When hexagonal Nb3S4 [P63/m, hexagonal] is calculated with r2SCAN+rVV10, the volume is 19 Å³/atom.

We ran HSE on tetragonal AgIn2AsTe2 [I-4m2, tetragonal] and found that its theoretical least direct gap is 0.52 eV.